Simulation summary

1. CoFePt (No. 107), (100)-oriented surface, 4.0 Å thick layer: r2SCAN magnetic moment per atom 1.8 μB per atom
2. MnCo2Al (Fm-3m): PBEsol magnetic moment per atom 1.0 μB per atom [experimental value: saturation moment per atom = 1.01 μB (L2_1 Heusler)]
3. FePt₂Zn (No. 123): WC magnetic moment per atom 0.8 μB per atom
4. cobalt (No. 225), (111)-oriented surface, 6.0 Å thick layer: PBEsol+SOC magnetic moment per atom 1.6 μB per atom